Computed values

(CH3)2AsH bound to a mixed Si–Ge dimer on the silicon (100) surface at an applied strain of −2%
functional: PySCF (PBE0-D3)
E_bind (molecular adsorption): 1.56 eV
H-transfer activation energy Ea: 0.649 eV
binding energy for dissociative adsorption: 2.68 eV
exothermicity −ΔE of adsorbate dissociation: 1.11 eV